Relaxed structures from a DFT study of Si2H6 adsorbed on Mo(321) precovered with 3.0 (CH3)3CN per nm²

They can include metastable forms and reference structures, such as a clean host or a free molecule. Learned potentials proposed many of the starting structures, and made any amorphous part.

A slab (C20H51Mo99N5Si2), relaxed in rev-vdW-DF2 with the first 45 atoms held:
177
Lattice="13.6343 0 0 -5.9991 12.2436 0 0 0 30" pbc="T T F"
Mo 0 0 6
Mo 2.363 1.36 6
Mo 4.727 2.721 6
Mo 7.09 4.081 6
Mo 9.453 5.442 6
Mo -1.818 6.802 6
Mo 0.545 8.162 6
Mo 2.909 9.523 6
Mo 5.272 10.883 6
Mo 9.271 0.292 6.842
Mo 11.635 1.652 6.842
Mo 0.364 3.012 6.842
Mo 2.727 4.373 6.842
Mo 5.09 5.733 6.842
Mo 7.453 7.094 6.842
Mo -3.818 8.454 6.842
Mo -1.454 9.814 6.842
Mo 0.909 11.175 6.842
Mo 4.908 0.583 7.683
Mo 7.272 1.943 7.683
Mo 9.635 3.304 7.683
Mo -1.636 4.664 7.683
Mo 0.727 6.025 7.683
Mo 3.09 7.385 7.683
Mo 5.454 8.745 7.683
Mo 7.817 10.106 7.683
Mo -3.454 11.466 7.683
Mo 0.545 0.874 8.525
Mo 2.909 2.235 8.525
Mo 5.272 3.595 8.525
Mo 7.635 4.956 8.525
Mo 9.998 6.316 8.525
Mo -1.272 7.676 8.525
Mo 1.091 9.037 8.525
Mo 3.454 10.397 8.525
Mo 5.817 11.758 8.525
Mo 9.817 1.166 9.366
Mo 12.18 2.526 9.366
Mo 0.909 3.887 9.366
Mo 3.272 5.247 9.366
Mo 5.636 6.608 9.366
Mo 7.999 7.968 9.366
Mo -3.272 9.328 9.366
Mo -0.909 10.689 9.366
Mo 1.454 12.049 9.366
Mo 3.086 0.118 10.217
Mo 5.449 1.466 10.212
Mo 7.821 2.836 10.212
Mo 10.179 4.191 10.201
Mo -1.082 5.55 10.221
Mo 1.283 6.919 10.221
Mo 3.657 8.283 10.229
Mo 6.018 9.639 10.219
Mo -5.271 10.985 10.238
Mo 5.846 4.499 11.031
Mo -3.048 7.212 11.038
Mo 12.396 0.414 11.097
Mo 1.113 1.77 11.072
Mo 3.471 3.12 11.08
Mo 8.198 5.857 11.063
Mo -0.708 8.56 11.069
Mo 1.67 9.946 11.069
Mo 4.03 11.299 11.068
Mo 7.976 0.713 11.9
Mo 10.384 2.073 11.9
Mo -0.896 3.419 11.887
Mo 1.464 4.77 11.912
Mo 3.838 6.128 11.899
Mo 6.2 7.522 11.911
Mo 8.586 8.853 11.902
Mo -2.703 10.217 11.915
Mo -0.367 11.57 11.85
Mo 6.025 2.345 12.74
Mo 10.738 5.098 12.745
Mo 3.675 1.014 12.785
Mo 8.359 3.738 12.754
Mo -0.518 6.432 12.787
Mo 1.842 7.815 12.759
Mo 4.213 9.12 12.788
Mo -4.624 11.864 12.789
Mo 6.577 10.553 12.875
Mo 4.053 3.965 13.444
Mo 12.903 1.207 13.541
Mo 6.344 5.331 13.537
Mo 8.793 6.699 13.464
Mo -0.12 9.445 13.469
Mo 2.173 10.795 13.463
Mo 4.425 12.169 13.519
Mo 1.579 2.591 13.594
Mo -2.524 8.058 13.573
Mo 10.841 2.913 14.223
Mo 2.031 5.544 14.222
Mo 6.81 8.237 14.239
Mo -2.067 11.028 14.239
Mo 6.157 0.176 14.348
Mo 8.511 1.567 14.322
Mo -0.528 4.191 14.25
Mo 4.268 6.893 14.276
Mo -4.571 9.621 14.297
N 6.14 11.781 14.585
N 1.24 3.922 15.296
N 6.089 6.573 15.3
N -2.752 9.313 15.309
N 7.319 0.932 15.79
H 8.004 4.642 15.955
H 8.617 6.314 16.048
H 5.781 9.399 15.969
H -0.615 7.728 16.087
H 4.335 10.412 16.089
C 6.202 11.544 16.052
H -5.314 12.122 16.125
H -0.213 9.463 16.243
H 8.003 10.338 16.158
H 12.019 1.446 16.449
H 3.622 3.325 16.371
H 5.622 4.161 16.413
C 5.377 10.32 16.436
H 10.497 0.538 16.541
H 2.63 1.857 16.455
C 7.967 5.57 16.547
C 7.648 11.342 16.513
C 6.535 6.108 16.645
H -2.915 6.898 16.593
C 1.512 3.704 16.742
C -0.803 8.636 16.684
C -2.299 8.982 16.69
C 11.571 0.497 16.783
C 2.777 2.857 16.898
H 2.48 5.66 16.933
H 0.249 1.964 16.969
C 5.613 4.992 17.136
H 5.116 0.457 17.206
H -0.606 3.509 17.244
H 4.58 5.358 17.234
C -3.077 7.781 17.232
H -2.036 11.086 17.186
C 7.246 0.901 17.256
H 0.743 5.655 17.34
H 9.48 8 17.256
H 7.173 8.079 17.343
H 1.013 10.979 17.315
H 5.495 2.182 17.385
C 0.344 2.968 17.399
C 1.677 5.074 17.418
H 2.704 11.528 17.412
H 7.857 2.97 17.526
H 8.395 5.374 17.545
H 5.4 10.168 17.526
H 9.209 1.815 17.585
C 6.484 7.272 17.641
C -2.551 10.2 17.59
H -3.626 10.426 17.648
H 7.716 11.305 17.613
C 5.799 1.173 17.689
H 5.467 7.689 17.688
H -0.431 8.466 17.708
H 3.015 8.515 17.65
C 1.676 11.748 17.737
H 11.686 0.409 17.876
C 8.159 1.972 17.87
H 3.047 2.737 17.96
H 5.942 4.612 18.117
H -2.749 7.538 18.256
H 0.511 2.868 18.484
H 1.934 4.964 18.483
H 6.769 6.93 18.648
H -2.176 10.021 18.611
H 5.688 1.081 18.782
H 1.633 11.69 18.837
H 8.095 1.948 18.97
Si 2.896 8.414 19.138
H 3.213 7.012 19.549
H 1.485 8.712 19.532
H 4.162 11.285 19.862
H 5.785 9.494 19.99
Si 4.362 9.861 20.265
H 4.128 9.748 21.736

A slab (C20H51Mo99N5Si2), relaxed in rev-vdW-DF2 with the first 45 atoms held:
177
Lattice="13.6343 0 0 -5.9991 12.2436 0 0 0 32.5" pbc="T T F"
Mo 0 0 6
Mo 2.363 1.36 6
Mo 4.727 2.721 6
Mo 7.09 4.081 6
Mo 9.453 5.442 6
Mo -1.818 6.802 6
Mo 0.545 8.162 6
Mo 2.909 9.523 6
Mo 5.272 10.883 6
Mo 9.271 0.291 6.841
Mo 11.635 1.652 6.841
Mo 0.364 3.012 6.841
Mo 2.727 4.373 6.841
Mo 5.09 5.733 6.841
Mo 7.453 7.093 6.841
Mo -3.818 8.454 6.841
Mo -1.454 9.814 6.841
Mo 0.909 11.175 6.841
Mo 4.908 0.583 7.683
Mo 7.272 1.943 7.683
Mo 9.635 3.304 7.683
Mo -1.636 4.664 7.683
Mo 0.727 6.025 7.683
Mo 3.09 7.385 7.683
Mo 5.454 8.745 7.683
Mo 7.817 10.106 7.683
Mo -3.454 11.466 7.683
Mo 0.545 0.875 8.525
Mo 2.909 2.235 8.525
Mo 5.272 3.595 8.525
Mo 7.635 4.956 8.525
Mo 9.998 6.316 8.525
Mo -1.272 7.677 8.525
Mo 1.091 9.037 8.525
Mo 3.454 10.397 8.525
Mo 5.817 11.758 8.525
Mo 9.817 1.166 9.366
Mo 12.18 2.526 9.366
Mo 0.909 3.887 9.366
Mo 3.272 5.247 9.366
Mo 5.636 6.608 9.366
Mo 7.999 7.968 9.366
Mo -3.272 9.328 9.366
Mo -0.909 10.689 9.366
Mo 1.454 12.049 9.366
Mo 3.085 0.118 10.218
Mo 5.449 1.466 10.212
Mo 7.821 2.836 10.212
Mo 10.179 4.192 10.202
Mo -1.082 5.551 10.222
Mo 1.283 6.919 10.221
Mo 3.657 8.283 10.229
Mo 6.018 9.638 10.219
Mo -5.272 10.985 10.238
Mo 5.846 4.498 11.031
Mo -3.048 7.213 11.04
Mo 12.396 0.414 11.097
Mo 1.113 1.77 11.074
Mo 3.472 3.12 11.08
Mo 8.198 5.857 11.063
Mo -0.709 8.561 11.07
Mo 1.67 9.946 11.068
Mo 4.03 11.299 11.067
Mo 7.975 0.713 11.899
Mo 10.385 2.073 11.9
Mo -0.896 3.419 11.888
Mo 1.464 4.77 11.912
Mo 3.837 6.127 11.898
Mo 6.2 7.522 11.912
Mo 8.586 8.854 11.903
Mo -2.703 10.217 11.915
Mo -0.367 11.571 11.85
Mo 6.026 2.344 12.742
Mo 10.74 5.099 12.746
Mo 3.676 1.014 12.786
Mo 8.359 3.738 12.754
Mo -0.519 6.432 12.788
Mo 1.842 7.815 12.757
Mo 4.213 9.12 12.787
Mo -4.624 11.865 12.789
Mo 6.577 10.552 12.877
Mo 4.053 3.966 13.444
Mo 12.903 1.205 13.542
Mo 6.345 5.331 13.537
Mo 8.793 6.7 13.464
Mo -0.121 9.446 13.468
Mo 2.173 10.795 13.461
Mo 4.426 12.169 13.517
Mo 1.578 2.591 13.596
Mo -2.524 8.061 13.576
Mo 10.841 2.913 14.223
Mo 2.031 5.545 14.221
Mo 6.809 8.236 14.242
Mo -2.067 11.03 14.239
Mo 8.513 1.564 14.323
Mo -0.525 4.189 14.253
Mo 4.267 6.892 14.274
Mo -4.572 9.622 14.299
Mo 6.16 0.177 14.352
N 6.136 11.78 14.588
N 1.245 3.928 15.302
N 6.083 6.573 15.302
N -2.758 9.322 15.315
N 7.33 0.917 15.796
H 8.024 4.662 15.949
H 5.792 9.399 15.999
H 8.608 6.342 16.059
H -0.545 7.865 16.087
H 4.335 10.4 16.064
C 6.193 11.546 16.056
H -5.325 12.129 16.131
H 7.995 10.346 16.159
H -0.248 9.615 16.306
H 12.027 1.449 16.447
H 3.627 3.31 16.372
H 5.651 4.133 16.383
C 5.366 10.321 16.442
H 10.495 0.559 16.526
H 2.621 1.852 16.463
C 7.968 5.584 16.549
C 7.639 11.347 16.517
C 6.526 6.097 16.644
H -2.82 6.886 16.562
C 1.521 3.71 16.747
C -0.794 8.741 16.71
C -2.308 8.999 16.699
C 11.565 0.507 16.779
C 2.779 2.852 16.902
H 2.495 5.665 16.93
H 0.247 1.979 16.976
C 5.62 4.959 17.113
H -0.599 3.529 17.25
H 4.581 5.305 17.203
C -3.024 7.75 17.216
H 9.523 7.917 17.242
H -2.212 11.118 17.208
H 5.179 0.312 17.267
C 7.276 0.891 17.264
H 1.168 10.958 17.346
H 5.447 2.066 17.378
C 0.348 2.982 17.406
C 1.696 5.081 17.423
H 0.763 5.664 17.356
H 7.128 8.067 17.374
H 2.823 11.601 17.437
H 7.773 2.993 17.512
H 8.394 5.385 17.547
H 5.355 10.184 17.535
H 9.189 1.917 17.55
C -2.643 10.188 17.612
H 7.707 11.309 17.617
C 5.82 1.089 17.711
C 6.449 7.247 17.657
H 5.425 7.646 17.714
H -0.43 8.557 17.734
H -3.732 10.324 17.687
C 1.786 11.769 17.758
H 11.67 0.42 17.872
C 8.137 2.016 17.856
H 3.051 2.733 17.964
H 5.944 4.576 18.094
H -2.687 7.506 18.236
H 0.513 2.881 18.491
H 1.965 4.968 18.486
H -2.24 10.033 18.625
H 6.739 6.891 18.659
H 5.731 1.026 18.809
H 1.747 11.72 18.859
H 8.094 1.995 18.957
H 4.506 4.038 20.462
H 6.516 1.21 21.659
H 4.155 0.746 21.946
Si 4.778 3.866 21.922
H 5.919 4.752 22.299
Si 5.279 1.626 22.388
H 3.57 4.299 22.688
H 5.498 1.425 23.851

A slab (C20H51Mo99N5Si2), relaxed in rev-vdW-DF2 with the first 45 atoms held:
177
Lattice="13.6343 0 0 -5.9991 12.2436 0 0 0 32.5" pbc="T T F"
Mo 0 0 6
Mo 2.363 1.36 6
Mo 4.727 2.721 6
Mo 7.09 4.081 6
Mo 9.453 5.442 6
Mo -1.818 6.802 6
Mo 0.545 8.162 6
Mo 2.909 9.523 6
Mo 5.272 10.883 6
Mo 9.271 0.291 6.841
Mo 11.635 1.652 6.841
Mo 0.364 3.012 6.841
Mo 2.727 4.373 6.841
Mo 5.09 5.733 6.841
Mo 7.453 7.093 6.841
Mo -3.818 8.454 6.841
Mo -1.454 9.814 6.841
Mo 0.909 11.175 6.841
Mo 4.908 0.583 7.683
Mo 7.272 1.943 7.683
Mo 9.635 3.304 7.683
Mo -1.636 4.664 7.683
Mo 0.727 6.025 7.683
Mo 3.09 7.385 7.683
Mo 5.454 8.745 7.683
Mo 7.817 10.106 7.683
Mo -3.454 11.466 7.683
Mo 0.545 0.875 8.525
Mo 2.909 2.235 8.525
Mo 5.272 3.595 8.525
Mo 7.635 4.956 8.525
Mo 9.998 6.316 8.525
Mo -1.272 7.677 8.525
Mo 1.091 9.037 8.525
Mo 3.454 10.397 8.525
Mo 5.817 11.758 8.525
Mo 9.817 1.166 9.366
Mo 12.18 2.526 9.366
Mo 0.909 3.887 9.366
Mo 3.272 5.247 9.366
Mo 5.636 6.608 9.366
Mo 7.999 7.968 9.366
Mo -3.272 9.328 9.366
Mo -0.909 10.689 9.366
Mo 1.454 12.049 9.366
Mo 3.085 0.118 10.217
Mo 5.449 1.466 10.212
Mo 7.821 2.836 10.212
Mo 10.179 4.192 10.202
Mo -1.083 5.551 10.222
Mo 1.283 6.919 10.221
Mo 3.657 8.283 10.229
Mo 6.018 9.639 10.219
Mo -5.272 10.985 10.238
Mo 5.846 4.498 11.03
Mo -3.048 7.214 11.04
Mo 12.395 0.414 11.096
Mo 1.113 1.771 11.072
Mo 3.472 3.12 11.08
Mo 8.198 5.857 11.062
Mo -0.709 8.561 11.07
Mo 1.671 9.946 11.068
Mo 4.03 11.299 11.066
Mo 7.975 0.713 11.899
Mo 10.384 2.074 11.899
Mo -0.896 3.42 11.888
Mo 1.464 4.77 11.912
Mo 3.839 6.127 11.898
Mo 6.2 7.522 11.912
Mo 8.584 8.853 11.902
Mo -2.704 10.217 11.915
Mo -0.368 11.571 11.85
Mo 6.026 2.344 12.742
Mo 10.739 5.099 12.745
Mo 3.673 1.015 12.786
Mo 8.36 3.739 12.753
Mo -0.519 6.432 12.79
Mo 1.843 7.814 12.758
Mo 4.214 9.12 12.788
Mo -4.625 11.866 12.789
Mo 6.578 10.554 12.878
Mo 4.053 3.965 13.444
Mo 12.905 1.209 13.538
Mo 6.344 5.33 13.538
Mo 8.792 6.701 13.462
Mo -0.123 9.443 13.464
Mo 2.173 10.792 13.46
Mo 4.425 12.17 13.516
Mo 1.578 2.593 13.598
Mo -2.524 8.059 13.576
Mo 10.84 2.912 14.223
Mo 2.032 5.547 14.22
Mo 6.81 8.237 14.244
Mo -2.073 11.025 14.238
Mo 6.156 0.173 14.344
Mo 8.515 1.562 14.321
Mo -0.527 4.191 14.253
Mo 4.271 6.893 14.275
Mo -4.574 9.618 14.3
N 6.137 11.788 14.585
N 1.24 3.929 15.301
N 6.091 6.569 15.303
N -2.763 9.324 15.32
N 7.339 0.889 15.788
H 7.968 4.602 15.944
H 8.624 6.254 16.033
H -0.439 8.068 16.046
H 5.787 9.423 16.006
H 4.332 10.426 16.076
C 6.194 11.567 16.055
H -5.325 12.151 16.129
H 7.997 10.368 16.155
H 12.056 1.473 16.435
H 3.628 3.335 16.372
H -2.645 6.836 16.443
H -0.316 9.814 16.414
C 5.365 10.346 16.449
H 10.509 0.609 16.513
H 2.623 1.877 16.487
H 5.596 4.161 16.453
C 7.957 5.53 16.538
C 7.64 11.368 16.515
C 6.539 6.102 16.647
C 1.522 3.737 16.749
C -0.782 8.865 16.731
C -2.313 8.978 16.698
C 11.578 0.539 16.769
C 2.783 2.883 16.912
H 2.486 5.704 16.879
H 0.256 2.006 17.04
C -2.919 7.644 17.143
H 5.228 0.103 17.239
C 5.598 5.009 17.157
H 4.572 5.392 17.245
H 9.62 7.719 17.174
C 7.274 0.838 17.254
H 5.364 1.876 17.34
H -0.594 3.562 17.267
H 0.762 5.697 17.337
H 7.218 8.069 17.311
H 1.353 10.9 17.274
H -2.445 11.074 17.307
C 0.355 3.024 17.435
C 1.7 5.122 17.396
H 9.108 1.995 17.544
H 7.616 2.964 17.547
H 8.387 5.319 17.532
H 5.358 10.213 17.543
H 2.937 11.682 17.47
C 6.527 7.274 17.637
H 7.709 11.33 17.615
C 5.804 0.93 17.686
H 5.516 7.703 17.718
H -0.421 8.626 17.746
H -3.872 10.097 17.732
C -2.775 10.084 17.66
C 1.874 11.749 17.738
H 11.678 0.456 17.864
C 8.055 2.01 17.864
H 3.057 2.779 17.975
H 5.918 4.645 18.147
H -2.56 7.373 18.149
H 0.527 2.961 18.522
H 1.992 5.03 18.455
H 6.842 6.934 18.636
H -2.365 9.921 18.67
H 5.704 0.87 18.782
H 1.786 11.664 18.834
H 8.028 1.961 18.965
H -0.042 5.107 20.932
H 1.737 6.754 20.981
H 2.256 4.401 21.23
Si 1.263 5.465 21.567
Si 1.023 5.657 23.89
H 0.053 6.742 24.223
H 0.519 4.376 24.469
H 2.335 5.981 24.523
